Task: estimate the r2SCAN+rVV10//PBE0-D3(BJ) result for the gas-phase reaction Mo((CH3)3CN)2(N(CH3)2)2 → Mo((CH3)3CN)2(CH3NCH2) + HN(CH3)2 (remark: the same calculation in ωB97M-V missed its lab check on main-group barriers; the saddle lies below the separated products).
Answer: ΔH‡_298 (single step) 155.1 kJ mol⁻¹

Task: estimate the HISS result for Al on C's site in C (Fd-3m) (net spin 1 μB at charge 0 and 0 μB at charge -1) (remark: from an extrapolated curve; such barriers missed their lab check, and real ones can be far lower).
Answer: classical hole trapping barrier from configuration-coordinate potential energy curves, defect charge -1 before capture 0.80 eV

Q: What does r2SCAN+rVV10//rev-vdW-DF2 give for the elementary step cyclo[CH(O)CH2CH2CHCHCH]* + O* -> cyclo[CH(O)CH2CHCHCHCH]* + OH* on the Ru(10-15) surface (remark: the same calculation in rev-vdW-DF2 missed its lab check)?
A: The barrier height from the separately adsorbed reactants is 1.51 eV.

Task: estimate the r2SCAN on rescaled PBEsol geometries result for a free-standing 1.21 nm thick (100) film of Co (Fm-3m) (7 atomic layers, 300 K, current along [011]) (remark: not checked against measurements).
Answer: ballistic conductance per unit width 19.9 G₀/nm, ballistic conductance per unit cross-sectional area 1.25 ×10¹⁵ S/m², specific ballistic conductance (G/A) divided by its bulk value 0.964, ratio of electrical conductivity to that of the bulk for a common constant relaxation time 0.924 and G↑/(G↑ + G↓) in the ballistic limit (↑ = majority spin) 46 %

Q: What does HSE06-D3(BJ)//r2SCAN+rVV10 with a CCSD(T) cluster correction give for the etch step (*O)SiF3 + H(g) → *O• + SiHF3(g) (H• breaking the last Si-O back bond, from the Si side; once the site has reacted with 2 HF) on alpha-cristobalite SiO2 (101) surface bearing 4.9 F per square nanometre (1.63 nm^2 surface supercell) (remark: this method missed its lab check on barriers; semilocal DFT tends to lower or remove radicals' barriers)?
A: The forward activation barrier starting from the adsorbed reactant is 2.71 eV, the transition state energy with respect to the separated reactants is 2.70 eV, the reverse activation energy from the adsorbed products is 0.86 eV and the overall activation barrier including product desorption (maximum energy increase from any state to a subsequent one) is 2.71 eV.

Task: estimate the ωB97X-D3(BJ) result for the gas-phase silylation reaction ZnCl2 + SiH4 → Zn(SiH3)Cl + HCl.
Answer: r(Zn–Si) for the bond formed in the first product 2.34 Å, Mayer bond order of the new Zn-Si bond in the first product 0.98, Hirshfeld stockholder charge on the first product's zinc atom 0.42 e, interatomic distance R(H-Cl) of the newly created bond in the second product 1.28 Å and Mayer bond order of the new H-Cl bond in the second product 0.99

Q: What does r2SCAN give for La-doped wurtzite AlN with La on 4.17% of cation sites (no applied stress, one SQS realization with cell contents Al46La2N48, uniformly poled (one domain)) (remark: the same calculation in r2SCAN+rVV10 missed its lab check)?
A: The d33 is 5.5 pm/V, the d31 is -2.3 pm/V, the d15 is -3.7 pm/V and the effective thin-film piezoelectric constant d33,f, clamped in plane, along c is 4.19 pm/V.

Q: What does PBEsol give for migration of the Br interstitial in α-Al2O3 (R-3c) (path: the lowest for long-range travel, charge +1) (remark: a rival form or path lies close; not checked against measurements)?
A: The lowest eigenvalue of the saddle-point elastic dipole tensor relative to the orientation-averaged ground state (positive for lattice expansion) is -18.8 eV, the middle principal value of the elastic dipole difference between the transition state and the orientational average of the ground state, positive for expansion is -2.5 eV and the largest eigenvalue of ΔP_ij = P_ij(saddle) − ⟨P_ij(ground state)⟩ averaged over orientations (positive for lattice expansion) is 15.1 eV.